{"compound": "HfTi4C5", "space_group": "R-3m", "method": "HSE06", "calculated band gap [eV]": 0.0}
{"compound": "Ba2InSbP", "space_group": "P2_1/m", "system": "external pressure of 1 GPa", "method": "r2SCAN", "longest distance from P to its first shell of neighbours [Å]": 2.505, "change in volume [%]": -3.409}
{"compound": "Ni2Pd8Ga", "space_group": "C2/m", "system": "ferromagnetic", "method": "OFR2", "net moment [μB per atom]": 0.3}
{"compound": "La2Au3Sn6", "space_group": "I4mm", "method": "PBEsol", "density of states within about 0.4 eV of the Fermi level [states/eV per atom]": 0.388}
{"compound": "FeZr2Ga2", "space_group": "P4/mbm", "method": "r2SCAN", "density [g/cm³]": 7.089, "mean distance to the nearest neighbour [Å]": 2.607, "lattice constant a [Å]": 6.656, "lattice constant c [Å]": 3.995, "mean distance from the Zr site to its 6 nearest neighbours [Å]": 2.813}
{"compound": "C3H3N7S3", "space_group": "P-1", "method": "r2SCAN+D3(BJ)", "density [g/cm³]": 1.790, "mean distance to the nearest neighbour [Å]": 1.298, "lattice constant a [Å]": 5.113, "lattice constant b [Å]": 9.353, "lattice constant c [Å]": 10.05, "mean distance from the S site to its first shell of neighbours [Å]": 1.705}
{"compound": "MnRu3Co2", "space_group": "Amm2", "method": "RPA@PBEsol", "remark": "doubtful: it includes the strain energy of another functional's geometry", "energy of formation [eV per atom]": 0.1}
{"compound": "Rh8AgAu", "space_group": "P2/m", "method": "r2SCAN+SOC", "volume [Å³ per atom]": 14}
{"compound": "LiTiIrSn", "space_group": "F-43m", "method": "r2SCAN", "lowest optical phonon at the zone centre (negative if imaginary) [cm⁻¹]": 168.0}
{"compound": "Cd3Be2S3Te2", "space_group": "I-4m2", "method": "PBEsol", "remark": "doubtful", "static permittivity": 11}
{"compound": "NdNi2C2", "space_group": "Fddd", "method": "PBE", "volume [Å³ per atom]": 12}
{"compound": "Fe5Co2", "space_group": "C2/m", "method": "mBEEF", "density of states within about 0.2 eV of the Fermi level [states/eV per atom]": 0.397, "spin polarisation near the Fermi level [%]": -31.26, "largest spin moment on one atom [μB]": 2.687}